At the TPSS level, BeGePAs [I2₁2₁2₁, No. 24] shows a hole mass (harmonic mean over directions) of 0.233 m_e.